crystal & method & remark & log10 of the doping limit in cm⁻³ \\
\hline
germanium containing 10^19.91 gallium atoms per cm³, grown in a 10^−1 bar hydrogen atmosphere at 760 °C and then heat-treated at 300 °C & VASP (PBEsol with hybrid band edges) & in holes, at the solubility limit & 20.55 \\
4H-SiC grown at T = 1800 °C with anion share 1 and doped with Al to 10^19.85 cm^-3 & VASP (PBEsol with hybrid band edges) & in holes, at the solubility limit & 17.36 \\